Computed values

| formula | symmetry | method | phonon energy at 50% accumulation of the 77 K electrical resistivity [meV] |
|---|---|---|---|
| BaGa$_{4}$ | I4/mmm | r2SCAN | 11 |
| BaBi3 | Pm-3m | PBEsol + SOC | 3.8 |
| YRh$_{4}$Ge$_{2}$ | Pnma | PBEsol | 12 |
| Rh$_{6}$SnSb | Fm$\bar{3}$m | PBEsol + SOC | 16 |
| L12 hafnium trialuminide | - | PBEsol + SOC | 13 |
| LaMg$_{6}$Zn$_{6}$ | Immm | r2SCAN | 12 |
| Zr2CuSb3 | P-4m2 | PBEsol + SOC | 12 |
| Sc$_{4}$Ir$_{7}$Si$_{6}$ | Im$\bar{3}$m | r2SCAN | 16 |
| Pd$_{5}$InS | P4/mmm | r2SCAN | 12 |
| YNi4In | F-43m | r2SCAN | 16 |
| Sr$_{2}$PdPt$_{3}$Al$_{4}$ | P$\bar{4}$m2 | r2SCAN | 7.8 |
| cobalt digermanide | Cmce | r2SCAN | 17 |